Computed values

Within r²SCAN, Bi₈Ni₈O₂₃ in #31 is found to have a density of 8.49 g/cm³, an energy above competing phases of 69 meV/atom and a cohesive energy of 4.23 eV/atom.

perovskite SrHfS3 in Pnma was studied in r2SCAN+rVV10, where its density equals 5.23 g/cm³, its energy above competing phases equals 12 meV/atom and its cohesive energy equals 5.68 eV/atom.

Within GGA-PBEsol, C₃Tc₂Zr₂ in #12 is found to have a density of 7.87 g/cm³, an energy above competing phases of 3 meV/atom and a states at Fermi level of 0.28 per eV per atom.

TlCdAsSe3 in Pmn21 was studied in r2SCAN+rVV10, where its density equals 5.85 g/cm³, its energy above competing phases equals 31 meV/atom and its cohesive energy equals 2.88 eV/atom.

Within r2SCAN+rVV10, Ag₂Cd₃Se₆Si in #9 is found to have a density of 5.86 g/cm³, an energy above competing phases of 14 meV/atom and a cohesive energy of 3.14 eV/atom.

As₆CrSi₁₂ in #148 was studied in r²SCAN, where its density equals 3.33 g/cm³, its energy above competing phases equals 338 meV/atom, its cohesive energy equals 3.82 eV/atom and its states at Fermi level equals 0.20 per eV per atom.

Within r²SCAN, Ac₂S₂Te₃ in #63 is found to have a density of 7.00 g/cm³, an energy above competing phases of 23 meV/atom, a cohesive energy of 4.52 eV/atom and a states at Fermi level of 0.16 per eV per atom.

Si10C9 in C222 was studied in r²SCAN, where its density equals 3.12 g/cm³, its energy above competing phases equals 46 meV/atom and its cohesive energy equals 6.30 eV/atom.

vanadyl phosphate (VO(PO₄)) in #129 was studied in r²SCAN, where its density equals 3.26 g/cm³, its energy above competing phases equals 17 meV/atom and its cohesive energy equals 5.60 eV/atom.

Within r²SCAN, phenacite (beryllium silicate) is found to have a density of 2.97 g/cm³, an energy above competing phases of -15 meV/atom and a cohesive energy of 6.39 eV/atom. As measured, Be2SiO4 (R-3) has a density of 3 g/cm³ (phenazite, 298 K).

CsPbSb in #166 was studied in r2SCAN+rVV10, where its density equals 6.04 g/cm³, its cohesive energy equals 2.66 eV/atom and its states at Fermi level equals 0.013 per eV per atom.

Pt₂SeTe in #160 was studied in r²SCAN, where its density equals 11.28 g/cm³, its energy above competing phases equals 55 meV/atom and its states at Fermi level equals 0.49 per eV per atom.